Task: estimate the HSE06 (relaxed in HSE06) + transition-state theory with r2SCAN prefactors result for oxygen vacancy in amorphous In–Ga–Zn–O (In:Ga:Zn = 2:1:2) (161-atom cell, configuration 5) (remark: a learned potential made the glass; not checked against measurements; corrected for the glass's own relaxation).
Answer: trap-limited defect diffusivity at 100 °C as log10(D in cm²/s), EF at the CBM, trapping in charge state 0 -21.9, trap-limited defect diffusivity at 200 °C as log10(D in cm²/s), EF at the CBM, trapping in charge state 0 -17.9, trap-limited defect diffusivity at 300 °C as log10(D in cm²/s), EF at the CBM, trapping in charge state 0 -15.3 and trap-limited defect diffusivity at 400 °C as log10(D in cm²/s), EF at the CBM, trapping in charge state 0 -13.4

Q: What does DD-PBE0 give for nitrogen substituting for oxygen in amorphous indium gallium zinc oxide (In:Ga:Zn = 2:3:1) (O site, d(Ga–O) = 1.84, 1.87 Å and d(In–O) = 2.07 Å in the defect-free cell) (remark: a learned potential made the glass; not checked against measurements, and a related check on crystals missed; one site in one model)?
A: The (1+/1−) charge transition level below the CBM is 1.82 eV and the (1+/1−) charge transition level above the VBM is 1.88 eV.

Task: estimate the HSE06 on r2SCAN+rVV10 geometries result for Al,Gd-codoped polar orthorhombic (Pca2_1) ZrO2 with Al on 3.12% and Gd on 3.12% of the cation sites and compensating vacancies on 1.56% of the O sites (stress-free, single Zr30AlGdO63 special quasirandom structure, collective polarization reversal through the Pbcm intermediate with oxygen crossing the cation planes) (remark: 4f levels left out).
Answer: theoretical E_gap (at the transition state) 5.00 eV

Q: What does binary-encounter-Bethe (BEB) theory on Hartree-Fock orbitals with an ωB97M-V threshold give for gaseous Ga(acac)3 (name: tris(acetylacetonato)gallium) (remark: not checked against measurements)?
A: The maximum total electron ionization cross section σ_max is 44.5 Å² and the electron energy at the peak of the ionisation cross section is 83 eV.

Task: estimate the r²SCAN result for tin-doped rocksalt Zn0.67Mg0.33O, dopant site fraction 2.08%, compensating cation-vacancy site fraction 2.08% (zero pressure, one Zn30Mg16SnO48 SQS) (remark: the same calculation in r2SCAN+rVV10 missed its lab check).
Answer: energy difference from the wurtzite phase, E − E_wurtzite 24.0 meV per formula unit

Task: estimate the r2SCAN+rVV10 result for the band of the Si-H stretch of SiH bonded to three Si (the higher in wavenumber of 2 such; 2 modes per cell) at the reacting site after the step Si-H* + Hf(NEtMe)4 → Si-Hf(NEtMe)3* + HNEtMe on Si(111):H with one H on every atop site (cell area 1.2 nm²) (remark: the product may have lower forms).
Answer: intensity-weighted mean harmonic frequency 2189 cm-1, anharmonic frequency (Morse estimate) 2116 cm-1 and ω_harm (D in place of H) 1573 cm-1

Q: What does r²SCAN give for an O atom (bonded to 1 Ga and 2 Zn; 1.86 Å from the defect) at an O vacancy holding two H (charge +2; as one H on metal and a hydroxyl; the missing O was bonded to 2 Ga and 1 Zn; nearest metals Ga at 1.7 Å, Zn at 1.9 Å, Ga at 2.5 Å, Ga at 3.1 Å and In at 3.5 Å) in non-crystalline In–Ga–Zn oxide with [In]:[Ga]:[Zn] = 1:3:2 (remark: such values missed their lab check; a learned potential made the glass)?
A: The ¹⁷O quadrupole coupling C_Q (eQV_zz/h) is 3.51 MHz and the η (EFG) is 0.84.

Q: What does HSE06 give for an O vacancy near the interface of monoclinic-phase HfO2(001) on an amorphous SiO2 layer (5.9 Å into the monoclinic HfO2 from interface 1, total charge +2, reaction: H in the O vacancy + H on a nearby anion → the vacancy + H2) (remark: one path at one site in one model; not checked against measurements)?
A: The reverse energy barrier is 0.09 eV.